Compound  Space group  Case  Theory  Remark  Result
beta-silicon nitride  P63/m, No. 176  complex formed by C substituting for Si and O substituting for N (C_Si–O_N), charge 0, spin 1/2, on the N site with 3 Si at a mean 1.73 Å, about Cs symmetry, nucleus: C with 3 N at 1.44 to 1.46 Å, part of the defect and with the most spin  PBEsol on HSE06 geometries  -  ¹³C Fermi contact term a 158 MHz; b(¹³C) (where A∥ = a + 2b) 64.9 MHz; net spin within the atom's Voronoi cell 0.565 electrons
H2O adsorbed on the Rh(211) surface  -  -  rev-vdW-DF2  -  change in zero-point energy upon adsorption 0.07 eV; net adsorbate charge (Bader partitioning of the electron density) 0.05 e; adsorption-induced work function change at a coverage of one adsorbate per 1.07 nm² -0.15 eV; ω_max of the adsorbate (harmonic) 3570 cm⁻¹
amorphous InGaZnO4 surface with OH at an areal density of 6.9 nm⁻²  -  In atom (in C2H7InNO; bonded to O and N, and to 2 O of the surface) of the adsorbed product of the step O-In(NMe2)2* + H2O → O-In(NMe2)(OH)* + HNMe2 (earlier: In(NMe2)3 monomer binds at O-H and loses NMe2 as HNMe2), surface coverage 0.86 nm⁻²  r2SCAN ΔSCF on r2SCAN+rVV10 geometries  not checked against measurements; one small patch, and a learned potential made the glass; the surface is metastable, as it has a lower form; the product may have lower forms  core-level In 3d5/2 binding-energy shift (relative to In bonded to 3 N in gaseous In(NMe2)3) -0.21 eV; initial-state part of the In 3d5/2 shift (relative to In bonded to 3 N in gaseous In(NMe2)3) 0.46 eV; final-state (screening) part of the In 3d5/2 shift (relative to In bonded to 3 N in gaseous In(NMe2)3) -0.67 eV
the reaction RuH* → Ru* + H* on Ru/Si-terminated CsCl-type RuSi(110)  -  -  harmonic transition-state theory on RPBE//rev-vdW-DF2  -  log10(k_f/s⁻¹) at 200 °C 8.6; log10(k_f/s⁻¹) at 300 °C 9.4; log10(k_f/s⁻¹) at 400 °C 9.9; log10(k_rev/s⁻¹) at 300 °C, per site at unit coverages 11.0
alpha-quartz silica  P3221, No. 154  complex formed by As substituting for Si and Ge substituting for Si (As_Si–Ge_Si), charge 0, spin 1/2, about C1 symmetry, nucleus: Si with 4 O at 1.61 to 1.62 Å, 3.18 Å from the atom with the most spin  DD-PBE0 on HSE06 geometries  this charge is never the stable one; the isotropic part lacks core polarization  isotropic hyperfine constant a(²⁹Si) -18.3 MHz; ²⁹Si dipolar hyperfine coupling T (A∥ = a_iso + 2T) -1.32 MHz
amorphous indium gallium zinc oxide with an atomic ratio of In:Ga:Zn = 4:2:3  -  O atom (neighbours Ga at 1.82 Å (which has 4 O), Ga at 1.85 Å (4 O), In at 2.07 Å (5 O); 2.33 Å from the defect) at an O vacancy (charge +2; the missing O was bonded to 2 In, 1 Ga and 1 Zn; nearest metals Ga at 2.0 Å, In at 2.1 Å, In at 2.5 Å, Zn at 2.6 Å and Zn at 3.2 Å)  r2SCAN with a full core hole  such values missed their lab check; a learned potential made the glass  E_onset(with defect) − E_onset(without defect) for the same atom's O K-edge absorption 0.13 eV; O K-edge XANES centroid shift (same atom, with defect minus without) 0.39 eV
amorphous In-Ga-Zn oxide (In:Ga:Zn = 3:1:2)  -  In atom (bonded to 6 O; 3.56 Å from the defect) at an O vacancy (charge 0; the missing O was bonded to 3 In and 1 Zn; nearest metals Zn at 1.5 Å, In at 2.0 Å, In at 2.4 Å, In at 2.7 Å and In at 3.4 Å)  HSE06 on r2SCAN geometries  such values missed their lab check, which had only other elements; a learned potential made the glass; includes a lasting rearrangement of the glass  ¹¹⁵In quadrupolar coupling constant C_Q -95 MHz
bare amorphous HfO2  -  reaction Hf* + CH3OH(g) → Hf(OCH3)* + H* (on O) at a top Hf atom (originally bonded to 5 O), 1.19 nm² cell  ωB97M-V//r2SCAN+rVV10  not checked against measurements; one patch of a glass that a learned potential made  ΔE_uptake of the ligand -2.49 eV
CHCHC(C)O + O → CCHC(C)O + OH reaction with all species adsorbed on Mo(321)  -  -  optB88-vdW//rev-vdW-DF2  the same calculation in rev-vdW-DF2 missed its lab check  activation energy relative to the separately adsorbed reactants 1.32 eV
entrance-channel complex of the gas-phase AlH(CH3)2 + CH3OH → Al(CH3O)(CH3)2 + H2 protolysis  -  calculated as a singlet  ωB97M-V//ωB97X-D3(BJ)  not checked against measurements  H(298 K) − ΣH(free reactants, 298 K) -83.2 kJ/mol
amorphous Al2O3 surface with OH at an areal density of 7.2 nm⁻²  -  surface O atom (bonded to H and 2 Al; donating an H bond to O; 2.5 Å below the adsorbate-free surface's top heavy atom) beside intact adsorbed AlHMe2, surface coverage 0.90 nm⁻²  r2SCAN+rVV10  one small patch, and a learned potential made the glass; the surface is metastable, as it has a lower form; a bond of the surface opens  internuclear distance of the oxygen-hydrogen bond 1.01 angstrom; min. O-Al bond distance 1.79 angstrom; largest bond length d(O–Al) 1.80 angstrom; H···acceptor distance of the hydrogen bond donated to O 1.64 angstrom
Ruddlesden-Popper phase Ca3Ti2O7  -  cell and ions fully relaxed at 0 GPa, Cmc2₁, Ruddlesden-Popper prototype axes ordered a ≤ b  PBEsol on r2SCAN+rVV10 geometries  not checked against measurements  average calcium Born charge along a 2.38 e; average Z*_bb(Ca) 2.38 e; ⟨Z*_cc⟩ of Ca 2.62 e; average titanium Born charge along a 6.74 e; average Z*_bb(Ti) 6.74 e; ⟨Z*_cc⟩ of Ti 5.78 e
(CH3)3CNH2 + O → CH3C(CH2)(CH3)NH2 + OH reaction with all species adsorbed on Ru(0001)  -  -  rev-vdW-DF2  this method missed its lab check  activation energy relative to the separately adsorbed reactants 1.46 eV
4H-silicon carbide  -  complex formed by P substituting for C and a C monovacancy (P_C–V_C), 4H polytype, charge +2, spin 1/2, on the quasi-cubic site of C and the quasi-cubic site of C, about C1 symmetry, nucleus: C with 4 Si at 1.87 to 1.89 Å, 4.96 Å from the atom with the most spin, mean of 2 alike  r2SCAN on HSE06 geometries  -  net spin within the atom's Voronoi cell 0.031 electrons
the gas-phase dissociative ionization e⁻ + SnCl4(NHMe2) → SnCl3(NHMe2) + Cl⁺ + 2 e⁻  -  -  r2SCAN-D4//ωB97X-D3(BJ)  not checked against measurements  thermodynamic energy threshold E_thr at 0 K 16.32 eV
Ir(111), with a quarter layer of O in fcc hollows (2×2), after adsorbing 11.8 Cl per nm²  -  reaction HCl(g) → Cl(surface) + 1/2 H2(g), A = 1.02 nm² per surface cell  RPBE//r2SCAN+rVV10  r2SCAN+rVV10 missed its lab check; a rebuilt layer, which a real surface needn't reach; r2SCAN+rVV10's magnetism here may be an artefact  average reaction energy from zero to this coverage 0.39 eV